Relaxed structures from a DFT study of Y on Al's site next to interstitial N in AlN (P63mc)

They can include metastable forms, forms that only their symmetry keeps from distorting, and reference structures, such as a clean host or a free molecule. Many lattices were held, and may come from another functional. Learned potentials proposed many of the starting structures, and made any amorphous part.

A supercell with the defect (79 Al, 81 N and 1 Y atoms, charge -1), relaxed in r2SCAN:
161
Lattice="-12.4285 0 0 6.2142 -5.3817 9.9579 -1.5536 13.4542 0" pbc="T T T"
Al -6.215 1.788 0.001
Al -3.103 1.785 0.013
Al -10.873 4.486 -0.001
Al -7.777 4.464 0.001
Al -4.649 4.466 0.013
Al -1.555 4.484 0.01
Al -12.429 7.173 0.007
Al -3.11 7.174 0.011
Al -10.886 9.86 0.001
Al -1.546 9.858 0.008
Al -9.327 12.573 -0.001
Al -6.217 12.553 0.003
Al -3.102 12.565 0.013
N -6.214 6.823 1.783
N -8.059 10.038 1.78
N -4.397 10.021 1.8
N -10.876 -0.883 1.885
N -4.66 -0.916 1.906
N -7.811 -0.833 1.886
N -1.506 -0.845 1.896
N -9.348 1.796 1.882
N -6.212 1.775 1.898
N -3.093 1.768 1.908
N 0.013 1.818 1.891
N -7.8 4.404 1.898
N -4.623 4.403 1.898
N -10.877 4.496 1.899
N -1.552 4.482 1.909
N -9.308 7.18 1.907
N -3.119 7.175 1.914
N -0.001 7.169 1.909
N -10.934 9.874 1.893
N -1.503 9.871 1.89
Y -6.218 8.962 2.343
Al -10.882 0.899 2.484
Al -7.791 0.928 2.483
Al -4.657 0.881 2.495
Al -1.522 0.914 2.498
Al -3.083 3.55 2.503
Al -9.351 3.566 2.489
Al -6.207 3.564 2.483
Al 0.006 3.6 2.493
Al -7.781 6.184 2.48
Al -4.645 6.187 2.51
Al -10.871 6.283 2.496
Al -1.56 6.276 2.504
Al -9.393 9.002 2.481
Al -3.039 8.991 2.513
Al -0.004 8.966 2.499
Al -10.882 11.673 2.475
Al -7.831 11.716 2.505
Al -4.599 11.715 2.511
Al -1.54 11.662 2.481
N -9.328 -1.78 4.386
N 0.039 -1.78 4.384
N -3.008 -1.7 4.393
N -6.311 -1.643 4.397
N -4.654 0.885 4.391
N -1.508 0.921 4.398
N 1.551 0.91 4.392
N -7.799 0.951 4.383
N -3.065 3.532 4.4
N -9.347 3.592 4.392
N -6.213 3.559 4.389
N 0.01 3.605 4.395
N -4.581 6.11 4.396
N -7.778 6.231 4.387
N -1.55 6.277 4.401
N 1.562 6.287 4.396
N -5.615 8.449 4.38
N -9.348 8.981 4.389
N -2.98 9.003 4.394
N 0.026 8.97 4.393
N -6.357 9.743 4.379
Al -4.646 -0.939 4.962
Al -1.493 -0.866 4.986
Al 1.561 -0.883 4.977
Al -7.824 -0.816 4.992
Al -9.338 1.814 4.98
Al -6.213 1.77 4.976
Al -3.089 1.752 4.976
Al 0.014 1.822 4.996
Al -7.778 4.443 4.975
Al -4.622 4.384 4.989
Al -1.549 4.484 4.99
Al 1.548 4.501 4.992
Al -6.154 6.916 5.045
Al -9.303 7.184 4.976
Al -3.136 7.201 4.958
Al -0.001 7.183 4.973
Al -4.593 9.902 4.964
Al -1.498 9.889 4.993
Al 1.538 9.879 4.985
Al -7.949 10.047 5.047
N -6.26 -3.571 6.92
N -3.091 -3.58 6.881
N 0.018 -3.58 6.894
N 3.104 -3.584 6.884
N -7.785 -0.88 6.894
N -4.662 -0.909 6.875
N -1.531 -0.897 6.884
N 1.559 -0.898 6.875
N -6.216 1.779 6.878
N -3.107 1.772 6.869
N 0.007 1.806 6.906
N 3.107 1.794 6.871
N -7.769 4.469 6.871
N -4.66 4.454 6.883
N -1.549 4.479 6.901
N 1.547 4.486 6.901
N -6.227 7.119 6.919
N -9.316 7.177 6.874
N -3.121 7.179 6.866
N 0 7.184 6.866
Al -1.561 6.297 7.441
Al -6.215 8.965 7.408
Al -6.221 -1.776 7.484
Al -3.101 -1.797 7.455
Al 0.01 -1.793 7.48
Al 3.106 -1.794 7.48
Al -7.773 0.904 7.483
Al -4.661 0.882 7.463
Al -1.557 0.886 7.46
Al 1.567 0.889 7.461
Al -6.215 3.572 7.47
Al -3.112 3.562 7.457
Al 0 3.592 7.523
Al 3.111 3.579 7.461
Al -7.783 6.258 7.486
Al -4.649 6.257 7.478
Al 1.551 6.296 7.455
Al -3.106 8.974 7.456
Al 0.002 8.97 7.479
Al 3.092 8.964 7.49
N -4.667 -4.489 9.334
N -1.581 0.87 9.339
N 1.585 0.869 9.339
N -3.136 3.566 9.336
N 3.131 3.57 9.34
N -1.559 6.316 9.325
N 1.557 6.311 9.337
N -1.556 -4.475 9.358
N 1.558 -4.485 9.376
N 4.66 -4.484 9.377
N -6.216 -1.783 9.377
N -3.116 -1.795 9.358
N 0.005 -1.795 9.377
N 3.116 -1.807 9.373
N -4.665 0.895 9.368
N 4.66 0.897 9.381
N -6.218 3.577 9.361
N -7.778 6.267 9.376
N -4.656 6.27 9.371
N -0.002 3.584 9.473
Al -6.209 -3.586 9.944
Al -3.119 -3.591 9.936
Al 0.002 1.693 9.916
Al -1.636 4.535 9.911
Al 1.628 4.529 9.922
Al -6.217 7.177 9.942
Al -3.107 1.789 9.954
